rev-vdW-DF2 predicts that Ru(cyclo[CH2CHCHCHCHCH]) adsorbed on Al-terminated RuAl(100) has a nearest-neighbour Ru_ads–Al_surf distance of 2.50 Å, a minimum Ru(ads)-Ru(surf) bond distance of 2.96 Å, a length of the longest Ru-C bond within the adsorbed species of 2.31 Å and a maximum C–C bond distance in the adsorbate of 1.52 Å.